Simulation summary

## Bi1 C2 Ga1 Sc4 (P-6m2, no. 187), (11-20) slab, 8.4 Å slab
HSE06 hybrid DFT results
theoretical band gap E_g: 0.00 eV

## Sc2Fe2CSn2 (C2/m), (010) surface, 8.4 Å film
DFT (PBEsol) results
near-Fermi-level density of states (DOS, window half-width ≈ 0.2 eV): 0.699 states/eV per atom
spin polarization P close to the Fermi level: -4.87 %
maximum site-projected spin moment: 1.407 μB

## ordered In0.875Al0.125P0.875As0.125 (Pm, no. 6), neutral In vacancy (site 4 of 7), 32 atoms per supercell
r2SCAN meta-GGA results
remark: doubtful: the moment doesn't fit the electron count, so bands are partly filled on this k-mesh
theoretical width of the largest electronic gap close to E_F: 0.330 eV
theoretical E_gap (HOMO-LUMO): 0.000 eV

## Al4 Cr3 (I4/mmm, no. 139)
MVS results
near-Fermi-level density of states (DOS, window half-width ≈ 0.2 eV): 0.402 states/eV per atom
spin polarization P close to the Fermi level: -10.51 %
maximum site-projected spin moment: 2.373 μB